Computed values

When monoclinic Ag2GeS3 (space group No. 9) is calculated with a thermal average over PBEsol's bands (fitted to HSE06's), the m*_cond (electrons) is 0.27 m_0.

We ran a thermal average over PBEsol's bands (fitted to HSE06's) on tetragonal Si2BP (space group No. 122) and found that its m*_cond (electrons) is 0.32 m_0.

When MgBeSi2P4 (space group I-4) is calculated with a thermal average over PBEsol's bands (fitted to HSE06's), the m*_cond (electrons) is 0.38 m_0.

When trigonal InGeSe3 (space group No. 162) is calculated with a thermal average over PBEsol's bands (fitted to HSE06's), the m*_cond (electrons) is 0.16 m_0.